Calculated properties

* CaCoAgGe (P4/nmm): r²SCAN permittivity at 633 nm (ε1) -5.1, permittivity at 633 nm (ε2) 12
* AsBa2CdP (No. 36): r2SCAN+rVV10 hole mass (along a) 0.24 m_e, hole mass (along b) 0.88 m_e, hole mass (along c) 1.2 m_e